Task: estimate the transition-state theory on r2SCAN+rVV10 result for TaCl5 adsorbed on a full inhibitor layer of butanethiol (bound by BuSH → C4H9* + S* + ½ H2; 2.7 per nm²), less one molecule per cell, on clean (110) facet of W (1.48 nm² supercell) (remark: not checked against measurements; with estimated vibrations).
Answer: activation energy for molecular desorption from the Arrhenius equation at 400 °C 3.27 eV, log10 of the pre-exponential for desorption of the adsorbed molecule without reaction, in s⁻¹, at 400 °C 17.8, log10 k_des (k_des in s⁻¹) for desorption of the intact molecule at 250 °C -13.7, log10 k_des (k_des in s⁻¹) for desorption of the intact molecule at 400 °C -6.6 and log10 k_des (k_des in s⁻¹) for desorption of the intact molecule at 550 °C -2.2

Task: estimate the transition-state theory on HSE06-D3(BJ)//r2SCAN+rVV10 result for (tert-butyl)phosphine adsorbed on a-Al2O3 with an OH site density of 7.2 sites/nm² (1.11 nm² supercell) (remark: not checked against measurements; one patch of a glass that a learned potential made; the slab has a lower form).
Answer: activation energy for molecular desorption from the Arrhenius equation at 250 °C 0.94 eV, log10 k_des (k_des in s⁻¹) for desorption of the intact molecule at 150 °C 5.9, log10 k_des (k_des in s⁻¹) for desorption of the intact molecule at 250 °C 8.1, log10 k_des (k_des in s⁻¹) for desorption of the intact molecule at 350 °C 9.5 and log10 k_des (k_des in s⁻¹) for desorption of the intact molecule at 450 °C 10.6

Q: What does transition-state theory on optB88-vdW//r2SCAN+rVV10 give for methoxo(methyl)bis(methylcyclopentadienyl)hafnium adsorbed on a full inhibitor layer of butanal (bound by butanal → C4H7O* + ½ H2; 3.8 per nm²) on clean (0001) facet of Ru (1.57 nm² supercell) (remark: not checked against measurements; with estimated vibrations)?
A: The activation energy for molecular desorption from the Arrhenius equation at 250 °C is 0.91 eV, the log10 k_des (k_des in s⁻¹) for desorption of the intact molecule at 150 °C is 7.9, the log10 k_des (k_des in s⁻¹) for desorption of the intact molecule at 250 °C is 10.0 and the log10 k_des (k_des in s⁻¹) for desorption of the intact molecule at 350 °C is 11.4.

Task: estimate the transition-state theory on rev-vdW-DF2//r2SCAN+rVV10 result for MoCl5 adsorbed on a full inhibitor layer of methanethiol (bound by MeSH → CH3S* + ½ H2; 6.2 per nm²), less one molecule per cell, on bare TiN(100) (1.78 nm² cell) (remark: not checked against measurements; it binds more strongly between the inhibitors; its electronic state is in doubt; the adsorbed precursor is ionized, so this holds only at about one per cell; with estimated vibrations).
Answer: activation energy for molecular desorption from the Arrhenius equation at 400 °C 0.98 eV, log10 k_des (k_des in s⁻¹) for desorption of the intact molecule at 250 °C 7.3, log10 k_des (k_des in s⁻¹) for desorption of the intact molecule at 400 °C 9.5 and log10 k_des (k_des in s⁻¹) for desorption of the intact molecule at 550 °C 10.8

Task: estimate the transition-state theory on optB88-vdW//r2SCAN+rVV10 result for bis(2,4-dimethylpentadienyl)ruthenium adsorbed on a full inhibitor layer of bis(dimethylamino)dimethylsilane (bound by SiMe2(NMe2)2 + H* → SiC4H12N* + C2H7N; 0.7 per nm²) on methylated amorphous SiO2 with 2.8 Si-CH3/nm² and 1.4 OH/nm² (model of SiOCH) (1.45 nm² supercell) (remark: not checked against measurements; one patch of a glass that a learned potential made; the slab may have a lower form; with estimated vibrations).
Answer: activation energy for molecular desorption from the Arrhenius equation at 250 °C 0.87 eV, log10 k_des (k_des in s⁻¹) for desorption of the intact molecule at 150 °C 8.5, log10 k_des (k_des in s⁻¹) for desorption of the intact molecule at 250 °C 10.5 and log10 k_des (k_des in s⁻¹) for desorption of the intact molecule at 350 °C 11.9

Task: estimate the transition-state theory on r2SCAN+rVV10 result for tetrakis(dimethylamido)hafnium adsorbed on a full inhibitor layer of aniline (bound by aniline + OH* → C6H6N* + H2O; 3.8 per nm²), less one molecule per cell, on disordered RuO2 layer on Ru(0001), with 3.8 OH per nm² (a model of ruthenium's native oxide) (1.57 nm² cell) (remark: not checked against measurements; one patch of a glass that a learned potential made; with estimated vibrations).
Answer: activation energy for molecular desorption from the Arrhenius equation at 250 °C 0.90 eV, log10 of the pre-exponential for desorption of the adsorbed molecule without reaction, in s⁻¹, at 250 °C 19.1, log10 k_des (k_des in s⁻¹) for desorption of the intact molecule at 150 °C 8.3, log10 k_des (k_des in s⁻¹) for desorption of the intact molecule at 250 °C 10.4 and log10 k_des (k_des in s⁻¹) for desorption of the intact molecule at 350 °C 11.8

Q: What does transition-state theory on rev-vdW-DF2//r2SCAN+rVV10 give for tricarbonyl(trimethylenemethane)ruthenium adsorbed on a full inhibitor layer of aniline (bound by aniline → C6H6N* + ½ H2; 2.0 per nm²), less one molecule per cell, on clean (0001) facet of Co (1.47 nm² supercell) (remark: not checked against measurements; with estimated vibrations)?
A: The activation energy for molecular desorption from the Arrhenius equation at 250 °C is 0.68 eV, the log10 k_des (k_des in s⁻¹) for desorption of the intact molecule at 150 °C is 10.0, the log10 k_des (k_des in s⁻¹) for desorption of the intact molecule at 250 °C is 11.6 and the log10 k_des (k_des in s⁻¹) for desorption of the intact molecule at 350 °C is 12.6.

Task: estimate the transition-state theory on rev-vdW-DF2//r2SCAN+rVV10 result for (1,3-cyclohexadiene)(p-cymene)ruthenium adsorbed on a full inhibitor layer of acetylacetone (enol) (bound by Hacac + NH2* → C5H7O2* + NH3; 3.4 per nm²) on amorphous Si3N4 surface with 4.3 NH2 nm⁻² and 4.3 NH nm⁻² (1.16 nm² supercell) (remark: not checked against measurements; one patch of a glass that a learned potential made; the slab has a lower form; with estimated vibrations).
Answer: activation energy for molecular desorption from the Arrhenius equation at 250 °C 0.65 eV, log10 k_des (k_des in s⁻¹) for desorption of the intact molecule at 150 °C 11.2 and log10 k_des (k_des in s⁻¹) for desorption of the intact molecule at 250 °C 12.7